[SOGGA] U2Fe2Sn(100) surface [P4/mbm, no. 127], 10.8-Å-thick slab (remark: doubtful: it includes the strain energy of another functional's geometry): surface energy σ = 2.06 J/m^2
[optB88-vdW] Ga2GeS [I-42d, no. 122]: E_f = -0.40 eV/atom
[PET-OMat-S (machine-learned potential)] ordered Y2Ni4Al0.5Ga0.5Ge3 [I-42m, no. 121]: transverse elastic wave velocity in the polycrystal = 2.554 km s⁻¹, elastic-constant Debye temperature TD = 338.2 K
[PBEsol] BaMgZnGa2(100) surface [I-4m2, no. 119], 9.1-Å-thick slab: DOS within ~0.2 eV of EF = 0.560 states/eV per atom
[PBEsol] U3As4 [I-43d, no. 220], Y replacing U (Y_{U}), sublattice concentration 1/12: a = 8.373 angstrom, mean distance between the dopant and its 8 nearest neighbours = 2.927 angstrom, change in average atomic volume = 0.277 %
[PBEsol] Hf6TiN7 [R-3, no. 148], neutral Hf vacancy (V_{Hf}), 28-atom supercell: DOS within ~0.4 eV of EF = 0.251 states/eV per atom
[optPBE-vdW] Hf3GeCN [P-3m1, no. 164], O replacing N (O_{N}), with 12.5% oxygen: DOS within ~0.4 eV of EF = 0.330 states/eV per atom
[r2SCAN] SrMg2In6(100) surface [Immm, no. 71], 4.4-Å-thick slab: surface energy σ = 0.60 J/m^2
[SevenNet-0 (machine-learned potential)] ordered Fe3Al0.5In1.5Si3 [P1, no. 1]: transverse elastic wave velocity in the polycrystal = 2.369 km s⁻¹, elastic-constant Debye temperature TD = 334.2 K
[HISS] KInS(001) surface [Cmcm, no. 63], 12.0-Å-thick slab (remark: doubtful: it includes the strain energy of another functional's geometry): surface energy σ = 0.21 J/m^2
[HSE06] Ti3InS6 [R-3, no. 148], neutral Ti vacancy (V_{Ti}) (site 1 of 2), 40-atom supercell (remark: doubtful): DOS within ~0.4 eV of EF = 0.096 states/eV per atom
[HSE06] LiCa4Sc3 [Cmmm, no. 65]: transverse elastic wave velocity in the polycrystal = 2.010 km s⁻¹, elastic-constant Debye temperature TD = 211.0 K